DFT results

C3 Mo1 Si1 Ta1 (P3m1) by PET-OMat-S (machine-learned potential) => VRH shear modulus G 61.12 GPa, Young's modulus (Voigt–Reuss–Hill average) 166.3 GPa, elastic stiffness coefficient c11 294.1 GPa, elastic stiffness coefficient c12 127.3 GPa, elastic stiffness coefficient c13 144.3 GPa, elastic stiffness coefficient c33 386.9 GPa
TiNbRu4Al2 (Pmm2) by SevenNet-l3i5 (machine-learned potential) => VRH shear modulus G 38.47 GPa, Young's modulus (Voigt–Reuss–Hill average) 108.3 GPa, Poisson's ratio (Hill) 0.408, aggregate compressional wave velocity VP 5.450 km s⁻¹, aggregate shear-wave velocity VS 2.148 km s⁻¹, Debye temperature from elastic constants 294.4 K